Crystal  Method  Result
P in a void of the film (site 1, with 1 Ti, 2 Ge and 4 Si as neighbours) at a contact of amorphous Ti0.50(Si,Ge)0.50 on Si0.5Ge0.5, sample 14  HSE06 + spin-orbit coupling  segregation energy from the bulk 0.8 eV; shift of the electron barrier 0.014 eV
As-on-Si substitution with 3 Ti, 2 Ge and 1 Si neighbours at the a-Ti$_{0.62}$(Si,Ge)0.38-on-Si$_{0.5}$Ge$_{0.5}$ contact (layer 1, site 1, sample 3)  r2SCAN (VASP, unrelaxed)  segregation energy from the bulk -1.31 eV; shift of the electron barrier -0.175 eV
Al substituting for Ge in the amorphous Ti$_{0.50}$(Si,Ge)0.50 contact film on Si$_{0.5}$Ge$_{0.5}$ (site 15 with 5 Ti, 2 Ge and 2 Si neighbors, wide sample 4)  DFT (r2SCAN)  volume added by the dopant -2.91 Å³; energy left once the dopant is taken out 8e-05 eV; volume change left once the dopant is taken out, in size 0.14 Å³
Si¹⁺–O–Si⁴⁺ pathway for silicon migration (across 17, Si–O–Si angle of 139°) in model A of the interface between (111) silicon and SiO$_2$  HSE06 (VASP, on relaxed structures, arrangements: 3)  formation energy relative to the atom in crystalline Si 3.47 eV
Σ9(114) tungsten bicrystal with boron occupying grain-boundary interstice 1  r2SCAN (VASP, on a learned potential's structure, cutoff ev: 450, mesh ang: 32, semicore: True)  segregation energy per defect -4.05 eV; boundary energy -0.41 J/m²
B for Si in plane 1 (site 1, with 1 Ti, 1 Ge and 3 Si as neighbours) at a contact of amorphous Ti0.50(Si,Ge)0.50 on Si0.5Ge0.5, sample 18  DFT (r2SCAN)  volume added by the dopant -8.22 Å³; energy left once the dopant is taken out 0.0011 eV; volume change left once the dopant is taken out, in size 0.28 Å³
O$_2$ on pristine V(110)  r2SCAN (VASP, free layers: 2, k points: 12, layers: 4)  O2 dissociation barrier 0.00 eV; O2 dissociative adsorption energy -10.79 eV; work function before O2 arrives 4.93 eV
In substituting for Si in plane 3 (site 2, 4 Si neighbors) at the a-Ti$_{0.50}$Si$_{0.50}$/Si interface, sample 1  HSE06 + spin-orbit coupling  segregation energy from the bulk -0.56 eV; shift of the electron barrier 0.410 eV
Ga substituting for Si in plane 2 (site 3, 4 Si neighbors) at the a-Zr$_{0.50}$Si$_{0.50}$/Si interface, sample 1  a tunnelling model on HSE06 + spin-orbit coupling  log10 of the contact resistivity in Ω cm² -9.01
selenium diffusion via the Si⁰–Si²⁺–O pathway at the -1.5% strained SiO$_2$/Si(001) interface (model B, entry 21, d(Si–Si) = 2.35 Å, ∠Si–O–Si = 142°)  HSE06 (VASP, on a learned potential's structure, cutoff ev: 600, fock grid: Normal, mesh: 3, spin orbit: False)  energy change in the hop 2.73 eV
Σ13(510) boundary in tungsten decorated with phosphorus at interstitial void 1  PET-MAD (a learned potential)  segregation energy per defect -3.39 eV; boundary energy 0.1 J/m²; excess volume 0.516 Å
O hopping along O-Si⁴⁺-O in amorphous SiO2, model A (around 123: Si-O-Si 155° and 147°) at +0.1% strain  r2SCAN (VASP, on a learned potential's structure)  migration barrier 1.65 eV
3-fold supercell of the Σ5(310) molybdenum grain boundary with one atom removed from the most crowded site  r2SCAN (our DFT code, on a learned potential's structure)  specific resistance 0.907 fΩ m²
amorphous Ti$_{0.50}$Si$_{0.50}$ contact on Si (sample 3) with Ga in place of the Si atom at site 1 in the film (adjacent to 4 Ti and 3 Si)  r2SCAN (our DFT code, on VASP's structure)  segregation energy from the bulk -0.8 eV; shift of the electron barrier 0.021 eV
Ru (11$\bar{2}$4) grain boundary with O at interstitial site 2  PET-MAD (a learned potential, grain ang: 18, relaxed ang: 13)  segregation energy per defect -1.04 eV; excess volume 0.507 Å
sample 22 of the contact of amorphous Ti$_{0.50}$(Si,Ge)0.50 on Si$_{0.5}$Ge$_{0.5}$ with Ge replaced by Sb at plane 4, site 3 (2 Ge and 2 Si neighbours)  DFT (r2SCAN)  volume added by the dopant 7.24 Å³; energy left once the dopant is taken out 0.00076 eV; volume change left once the dopant is taken out, in size 0.18 Å³
interfacial As migration in Si(111)/SiO$_2$ (model A, path O-Si⁴⁺-O, site 14, Si-O-Si angles 139°, 118°)  r2SCAN (CP2K, on a learned potential's structure, repeats: 2x2x1, spin orbit: False)  formation energy relative to the atom in crystalline Si 3.71 eV
O/Pd(1 ML)/Rh/Ir(111)  r2SCAN (our DFT code, free layers: 2, k points: 12, layers: 4)  O adsorption energy at 1/4 ML -1.14 eV; change in work function at 1/4 ML 0.76 eV
As substituting for Si in plane 4 (site 1, 4 Si neighbors) at the a-Pt$_{0.50}$Si$_{0.50}$/Si interface, sample 3  r2SCAN (VASP, relaxed, k points: 4, spin orbit: False)  segregation energy from the bulk -0.69 eV; shift of the electron barrier -0.937 eV; volume added by the dopant 1.83 Å³
a Σ5(310) grain boundary in Cu, second form, with C in hole 2  r2SCAN (our DFT code, on a learned potential's structure, coarse mesh)  segregation energy per defect -0.14 eV
copper (111) surface with adsorbed O from an O$_2$ exposure of 10 × 10⁻⁶ Torr·s at 450 K  kinetic Monte Carlo on r2SCAN (VASP)  oxygen coverage 0.12 ML
F hopping along Si¹⁺-O-Si⁴⁺ at a Si(110)/SiO2 interface, model C (across 10: Si-O-Si 135°) with charge -1  PET-MAD (a learned potential)  migration barrier 2.85 eV
oxygen on Ru_ML/Pd(111)  the mean of r2SCAN and BEEF-vdW  O adsorption energy at 1/4 ML -3.26 eV; O adsorption energy from 1/4 to 1/2 ML -2.75 eV; O adsorption energy from 1/2 to 1 ML -2.14 eV; energy of swapping the top two layers under oxygen 0.48 eV/atom
a Σ5(310) grain boundary in Mo with C in hole 1 and C in hole 2, in a 2-fold cell  PET-MAD (a learned potential)  segregation energy per defect -1.77 eV; boundary energy -0.16 J/m²; excess volume 0.564 Å
Σ17(530) Mo grain boundary interstitially co-doped with S (site 1) and O (site 3)  r2SCAN (our DFT code, on a learned potential's structure, lead ang: 30, transmission mesh ang: 180)  specific resistance 1.280 fΩ m²
amorphous Ti$_{0.50}$Si$_{0.50}$ contact on Si (sample 15) with Al in place of the Si atom at site 4 in the film (adjacent to 6 Ti and 2 Si)  DFT (r2SCAN)  volume added by the dopant 2.25 Å³; energy left once the dopant is taken out 0.00059 eV; volume change left once the dopant is taken out, in size 0.054 Å³
Sb substituting for Si in plane 3 (site 1, 4 Si neighbors) at the a-Ni$_{0.50}$Si$_{0.50}$/Si interface, sample 3  HSE06 + spin-orbit coupling  segregation energy from the bulk -0.72 eV; shift of the electron barrier -0.945 eV
Σ17(223) grain boundary in Cu with S for its roomy atom, in a 2-fold cell  r2SCAN (VASP, on a learned potential's structure, coarse mesh)  segregation energy per defect -0.61 eV
oxygen on a monolayer of Al on Os on Ir(111)  the mean of r2SCAN and BEEF-vdW  O adsorption energy at 1/4 ML -4.84 eV; O adsorption energy from 1/4 to 1/2 ML -4.78 eV; O adsorption energy from 1/2 to 1 ML -4.92 eV; change in work function at 1/4 ML 0.28 eV; upright O vibration at 1/4 ML 480 cm⁻¹; energy of swapping the top two layers under oxygen 0.97 eV/atom
rhodium (111) surface with adsorbed O from an O$_2$ exposure of 100 × 10⁻⁶ Torr·s at 300 K  r2SCAN (VASP)  adsorption energy of the last O atoms -1.55 eV; mean O adsorption energy -1.99 eV
As substituting for Si in atomic layer 1 of the interface between amorphous Y$_{0.33}$Si$_{0.67}$ and Si (site 3, coordinated by 1 Y and 4 Si, sample 3)  r2SCAN (our DFT code, on VASP's structure)  segregation energy from the bulk -0.77 eV; shift of the electron barrier -0.078 eV
B for Si in plane 1 (site 2, with 1 Zr and 3 Si as neighbours) at a contact of amorphous Zr0.50Si0.50 on Si, sample 3  DFT (r2SCAN)  volume added by the dopant -14.9 Å³; energy left once the dopant is taken out -3e-05 eV; volume change left once the dopant is taken out, in size 0.059 Å³